| formula | case | theory | remark | net Ir growth per cycle (300 °C) [atoms/nm²] |
|---|---|---|---|---|
| thermal ALD of Ir on Ir(111) from Ir(Me-amd)(CO)2, then N2H4 | doses: 10 Pa for 2 s then 100 Pa for 10 s, with 5 s purges, Me-amd: N,N'-dimethylacetamidinate | a mean-field microkinetic model on rev-vdW-DF2 (worse than guessing on published processes) | this model missed its lab check; the model has no sink for the precursor's carbon, so any that stays limits growth; by-products leave only because the model's crowding weakens their binding; self-limited growth; growth that counts as self-limited may still rise with the dose | 23 |